Computed values

[DFT (PBEsol)] Fe2P-type Pt2Ge: density of states within about 0.2 eV of the Fermi level = 0.227 states/eV per atom, shear modulus (Hill average) = 39.82 GPa, Young's modulus (Hill average) = 112.2 GPa, elastic constant C11 = 248.2 GPa, elastic constant C12 = 193.8 GPa, elastic constant C13 = 189.5 GPa
[GW (G₀W₀@PBEsol)] dimagnesium titanate (Imma, #74), in the unit cell of Mg2SiO4: calculated smallest direct gap = 6.733 eV
[DFT (PBEsol)] Rb2CaMgSb2 (P-4m2): volume = 36.3 Å³/atom
[rev-vdW-DF2] ReWTe4 (P-3m1, #164): net magnetic moment = 0.11 μB/atom
[PBEsol+DMFT] Cs2RhCl2Br4 (I4/mmm, #139): calculated band gap = 0.00 eV
[DFT (PBEsol)] CoCuAl (I4mm, #107), +1.5% [100] uniaxial strain: volume = 11.6 Å³/atom
[DFT (r2SCAN)] Y2ScZn6Al6 (Fmmm, #69): volume = 17.8 Å³/atom
[DFT (PBEsol)] HfSiCSn (Pmm2): volume = 18.4 Å³/atom